Computed values

According to PBEsol+D3(BJ), the (10-10) surface of Ga3Bi in P63/mmc (17.1 Å film) (remark: doubtful) has a density of states within about 0.2 eV of the Fermi level of 0.360 states/eV per atom.